Simulation summary

BeInAlSe2S2 in C2 was studied in DFT (r2SCAN) (remark: doubtful), where its hole eff. mass (directional harmonic avg.) equals 0.606 m₀.
BaLi₂Se₂ in No. 164 was studied in DFT (PBEsol), where its hole eff. mass (directional harmonic avg.) equals 0.534 m₀, its Hill-averaged shear modulus G_H equals 23.12 GPa, its Hill-averaged Young's modulus equals 57.12 GPa, its stiffness matrix element C11 equals 60.54 GPa and its stiffness matrix element C12 equals 17.16 GPa.
PtAs₂ in No. 15 was studied in DFT-LDA (remark: doubtful), where its hole eff. mass (directional harmonic avg.) equals 0.942 m₀.
Within r2SCAN+D3(BJ), GaPOSe₂S in No. 1 is found to have a hole eff. mass (directional harmonic avg.) of 1.478 m₀.
Li₂Rb₂SiO₄ in No. 12 was studied in optB88-vdW, where its hole eff. mass (directional harmonic avg.) equals 2.078 m₀.
K2CsOBr in P4/mmm was studied in DFT (PBEsol) (remark: doubtful), where its hole eff. mass (directional harmonic avg.) equals 0.735 m₀.
Within DFT (r2SCAN), SrGe4O9 in C2 (remark: doubtful) is found to have a hole eff. mass (directional harmonic avg.) of 3.442 m₀.
TiCdSO₆ in No. 149 was studied in mTASK (remark: doubtful), where its hole eff. mass (directional harmonic avg.) equals 2.343 m₀.
Within DFT-LDA, Ca₃NF₃ in No. 221 is found to have a hole eff. mass (directional harmonic avg.) of 0.601 m₀, a Hill-averaged shear modulus G_H of 60.78 GPa, a Hill-averaged Young's modulus of 149.3 GPa, a stiffness matrix element C11 of 205.0 GPa and a stiffness matrix element C12 of 34.73 GPa.
HgTlFCl₂ in No. 11 was studied in rev-vdW-DF2 (remark: doubtful), where its hole eff. mass (directional harmonic avg.) equals 1.560 m₀.
KRb₃Br₄F₄ in No. 38 was studied in DFT (PBEsol), where its hole eff. mass (directional harmonic avg.) equals 2.184 m₀, its Hill-averaged shear modulus G_H equals 8.18 GPa, its Hill-averaged Young's modulus equals 21.82 GPa, its highest zone-center phonon frequency of the computed cell equals 299.7 cm-1, its alloy formation enthalpy from the I4/mmm parent compounds KBrF and RbBrF equals 2.993 meV atom⁻¹ and its Poisson's ratio (Voigt–Reuss–Hill average) equals 0.333.
Zn₂CdRbKSe₄ in No. 8 was studied in DFT (r2SCAN) (remark: doubtful), where its hole eff. mass (directional harmonic avg.) equals 0.767 m₀.